DFT results

[r²SCAN] Rh2HfIn (space group No. 139), (100) surface plane: E_vac − EF = 4.24 eV
[HSE06] Ga3SbAs2 (space group No. 36): computed lowest direct bandgap = 0.52 eV, computed SOC-corrected band gap = 0.45 eV
[the study of adsorption in HSE06+D4 (starting from r2SCAN+rVV10's structures)] CuInHfS4 (space group No. 91), (110) surface plane, slab: large: HSE06-D4 adsorption energy of CO = -0.70 eV
[r²SCAN] LiRh4InGa4 (space group No. 83), (210) surface plane: r2SCAN E_ads(H2, molecular) = -0.12 eV
[r²SCAN] Bi2Ti2O7 (space group Fd-3m): crystallographic density Dx = 7.56 g/cm3, energy above the lowest-energy combination of other phases = 56 meV/atom, cohesive energy of the solid = 5.45 eV/atom
[G0W0 with spin-orbit coupling] Li4Al2SbTe2I3 (space group No. 115): computed bandgap = 2.70 eV
[r2SCAN+rVV10] K2Na3In4I9 (space group No. 139): compression modulus = 17 GPa
[r²SCAN] LiCuAl2O4 (space group No. 164), (01-12) surface plane: surface formation energy = 1.12 J/m^2
[r2SCAN+rVV10] CsAlTe2 (space group No. 122), (312) surface plane: surface formation energy = 0.39 J/m^2
[the study of a defect in DD-RSH-CAM (with r2SCAN+rVV10's lattice and size correction)] GaF3 (space group R-3c), interstitial H: DD-RSH-CAM donor level of Hi below the conduction band minimum = 2.57 eV, defect acceptor level above the VBM (DD-RSH-CAM) = 10.01 eV, DD-RSH-CAM energy separation between the deepest defect level and the nearer of the VBM and CBM = 2.57 eV, formation energy of interstitial H⁺ with the Fermi level at the valence band maximum (DD-RSH-CAM, H2 gas reference) = -6.71 eV
[HSE06] Nb2Mo2O11 (space group No. 44): computed lowest direct bandgap = 4.02 eV
[a search for hops corrected in HSE06 (with a learned potential, which alone relaxed some or all structures)] delta-Ga2O3, ion: H, by: interstitial, directions: 3: 3D migration barrier of interstitial H (HSE06) = 0.55 eV
[r²SCAN] double perovskite La2NiPtO6, (10-2) surface plane: surface formation energy = 1.47 J/m^2
[r²SCAN] Ba3SnO5 (space group No. 123): V/N = 17.7 A^3/atom
[r²SCAN] GaZr4Sn3Te2Se2 (space group No. 111), (001) surface plane, slab: large: energy of fluorine adsorption with the regularized-restored SCAN (r²SCAN) functional = -0.84 eV
[HSEsol] K8Ba8BiNb7S32 (space group Pm): formation energy from the elements = -1.51 eV/atom